First-principles data

crystal; theory; result
N_i (intralayer) in free-standing monolayer 2H-WS2; rev-vdW-DF2; equilibrium charge state at midgap 0.00 e
Au_W point defect in suspended monolayer 2H-WSe2; r2SCAN+rVV10; equilibrium charge state at midgap 0.00 e
S substituting for Mo in an isolated 2H-MoS2 monolayer biaxially stretched by 2%; dielectric-dependent range-separated hybrid r2SCAN; "equilibrium charge state at midgap 0.00 e; maximum stable charge state 1 e; lowest thermodynamically stable charge state -1 e"